LAK gives MgAu2Al (I4/mmm) a DOS near EF (about ±0.4 eV) of 0.248 states/eV per atom.